{"formula": "cobalt at a Σ5 coincidence-site-lattice symmetric tilt boundary in fcc Cu, (210) plane and [001] tilt axis", "case": "substituting for Cu, 1.17 solute atoms per nm²", "xc": "r2SCAN + Landauer transport", "remark": "this method missed its lab check on pure metals' clean boundaries; the solute hardly binds there; the solute's site lies off the boundary plane; the functionals differ widely on the added resistance; what a magnetic solute adds depends strongly on the functional; may not be converged", "specific resistance, ↑ spin channel only [fΩ m²]": 0.286, "AR_↓ [fΩ m²]": 0.360}